First-principles data

Formula  Space group  Theory  Result
FeSb(P2O7)2  Pna21  r²SCAN+U  energy offset ΔE to the next same-spin valence band 0.00 eV
CaCePa2O8  I-4m2  r2SCAN meta-GGA  volume per atom 13.1 Å³ per atom